{"compound": "orthorhombic Rh2IrCu3 intermetallic", "space_group": "Amm2, No. 38", "method": "DFT-HSE06", "cell volume per atom [Å^3/atom]": 13.0}